{"compound": "isolated Cu adatom on Cu(100) with in-surface Au at a concentration of 1/4 ML", "method": "GGA-PBEsol", "remark": "not checked against measurements; the added element's arrangement is assumed", "lowest hopping diffusion barrier [eV]": 0.643, "exchange diffusion barrier with a surface atom [eV]": 0.655}